DFT results

Compound  Space group  Method  Result
Al2Cu2Sc  I4/mmm, No. 139  r²SCAN  occupation n_3d per Sc atom 1.8; mean energy of the filled scandium 3d states measured from the Fermi level -1.61 eV; occupation n_3d per Cu atom 9.7; mean energy of the filled copper 3d states measured from the Fermi level -3.71 eV; occupation n_3p per Al atom 2.7; mean energy of the filled aluminum 3p states measured from the Fermi level -2.97 eV
Ag4TeO5  C2/c, No. 15  r²SCAN  calculated smallest direct gap including spin–orbit coupling (SOC) 0.24 eV
VPt5  Cmmm  r²SCAN  11 component of the elastic stiffness tensor in Voigt notation 353 GPa; 12 component of the elastic stiffness tensor in Voigt notation 207 GPa; 13 component of the elastic stiffness tensor in Voigt notation 215 GPa; 22 component of the elastic stiffness tensor in Voigt notation 353 GPa; 23 component of the elastic stiffness tensor in Voigt notation 197 GPa; 33 component of the elastic stiffness tensor in Voigt notation 360 GPa
ZrSbP3O12  R3c, No. 161  r²SCAN  V/N 14.4 Å3/atom
C8H8EuNO9  P-1, No. 2  r2SCAN+rVV10  E_form -0.91 eV atom⁻¹
CdLi4Ge2S7  Cc, No. 9  r²SCAN  E_form -1.02 eV atom⁻¹
In6Mg5Sc  Immm, No. 71  r²SCAN  V/N 22.4 Å3/atom
CaCs4Ge3Br12  Im-3m, No. 229  r2SCAN+rVV10  occupied Br 4p band centre relative to the VBM -2.64 eV
Sn3AgPt4Ba2  P-4m2, No. 115  r²SCAN  V/N 24.0 Å3/atom
VLi4Te3O12  P2, No. 3  r2SCAN shifted to the HSE06 gap  zero-frequency electronic refractive index 2.03; ion-clamped dielectric constant 4.13; refractive index at 589 nm 2.11; optical anisotropy Δn in the long-wavelength limit 0.131; refractive-index anisotropy at 589 nm 0.151; direct absorption onset at α = 1 μm⁻¹ 2.61 eV
KSbPo2  C2/c, No. 15  r2SCAN shifted to the HSE06 gap + spin-orbit coupling  index of refraction at 589 nm for light polarized 16° from the c-axis 3.33; n_b(589 nm) 2.83; principal refractive index at 589 nm (14° from a) 3.49
BaSrCo2O6  P-6m2  r2SCAN+U  effective density of states in the valence band at room temperature 1.8e+20 cm^-3; spacing between the uppermost valence band and the next one of like spin 0.26 eV; energy separation between the spin-up and spin-down valence-band maxima 0.25 eV